Task: estimate the HSE06 result for the trigonal BaPtTeO₆(112̄0) surface (P312) (10.5 Å film) (remark: doubtful: the cells may differ in a second way, such as a distortion that only some of them made, so their differences needn't come from the stated change).
Answer: calculated band gap 2.48 eV

Q: What does optB88-vdW give for the tetragonal Sc₅CN₄(001) surface (I4/m) (9.0 Å film)?
A: The calculated band gap is 0.00 eV.

Q: What does HSE06 give for the rhombohedral AuSn₂Sb(112̄0) surface (R3m) (6.2 Å film)?
A: The calculated band gap is 0.00 eV.

Task: estimate the HSE06 result for the cubic Y₂ZnIn(110) surface (Fm3̄m) (5.1 Å film).
Answer: calculated band gap 0.00 eV

Q: What does PBEsol give for the rhombohedral Sc₂Zr₃Zn₂(112̄0) surface (R3m) (7.2 Å film)?
A: The calculated band gap is 0.00 eV.

Task: estimate the HSE06+D3 result for a 2D form of rhombohedral LaH₂Cl (R3̄m) (1 layer).
Answer: calculated band gap 3.18 eV

Task: estimate the HISS result for the monoclinic yttrium(III) oxide(001) surface (14.0 Å film).
Answer: calculated band gap 2.38 eV
In the lab, bulk Y2O3 (Ia-3) shows a band gap of 5.6 eV (approximate value).

Task: estimate the HSE06 result for the (11-20) surface of CoNiCu2 (R3m) (3.7 Å film).
Answer: calculated band gap 0.00 eV

Q: What does HSE12s give for the (10-10) surface of MnAl6Si2 (P-62m) (11.8 Å film)?
A: The calculated band gap is 0.00 eV.

Q: What does SCAN+rVV10 give for tetragonal lithium metaaluminate (I4₁/amd)?
A: The calculated band gap is 7.11 eV.

Task: estimate the HSE06 result for trigonal RuCoCu (P3̄m1).
Answer: calculated band gap 0.00 eV

Q: What does PBEsol give for Y4RuNi3 (P4/mmm)?
A: The calculated band gap is 0.00 eV.

Task: estimate the HISS result for rhombohedral MgZn₄S₄Te (R3m).
Answer: calculated band gap 1.65 eV

Task: estimate the HISS result for tetragonal CaRuB (P4/nmm).
Answer: calculated band gap 0.00 eV

Q: What does PBEsol give for a (110)-oriented slab of Zr₄FeAg (about 9 Å thick, with Ta for the outermost Zr)?
A: The calculated band gap is 0.00 eV.

Q: What does BEEF-vdW give for the (001) surface of Zr2PdSe6 (C2/m) (10.1 Å film)?
A: The calculated band gap is 0.00 eV.

Q: What does r2SCAN give for tetragonal Y₂Pd₂In (P4/mbm)?
A: The calculated band gap is 0.00 eV.

Task: estimate the HSE06 result for orthorhombic CsKPtTe₂ (Imm2).
Answer: calculated band gap 1.65 eV

Task: estimate the r2SCAN result for the orthorhombic Ca₇Pd₂Au₂(010) surface (Imm2) (15.2 Å film).
Answer: calculated band gap 0.00 eV

Q: What does HISS give for a (100)-oriented slab of BaMnN₃ (about 8 Å thick (on the ordered crystal's own axes), with Re for the outermost Mn)?
A: The calculated band gap is 0.00 eV.

Task: estimate the HSE06 result for monoclinic HgZn₄Se₃STe (Pm).
Answer: calculated band gap 0.19 eV

Task: estimate the LDA result for the orthorhombic Ni₂SnSb(001) surface (Pmmn) (13.5 Å film).
Answer: calculated band gap 0.00 eV

Task: estimate the HSE06+D3(BJ) result for monoclinic InGa₃Te₃Se (Cm).
Answer: calculated band gap 0.95 eV

Q: What does HSE06 give for the orthorhombic Hf₂TaMoSi₂(010) surface (Pmc2₁) (16.5 Å film)?
A: The calculated band gap is 0.00 eV.